Within RPBE ΔSCF on r²SCAN+rVV10 geometries, a Cl atom (bonded to Al of the surface) of the adsorbed product of the step TiCl4 → TiCl3* + Cl* on clean Al(111) (adsorbed at an areal density of 0.91/nm²) (remark: its lab check passed, but had no case like this; the product may have lower forms) is found to have a Cl 2p3/2 BE (vs. EF, one-point calibration to experiment) of 198.14 eV. the oxygen interstitial (O_i) in the vicinity of the bixbyite In2O3(001)–amorphous Al2O3 interface (2.7 Å into the amorphous Al2O3 from interface 2, bonded to 1 Al + 1 In + 1 O at charge +2, bonded to 3 Al at charge -2) was studied in DFT-HSE06 (remark: one site in one model; a metastable level; not converged with the cell's size; its depth differs with its charge; this method missed its lab check; includes rebonding), where its mass-weighted distortion ΔQ (+2/+1) equals 5.5 amu^½ Å.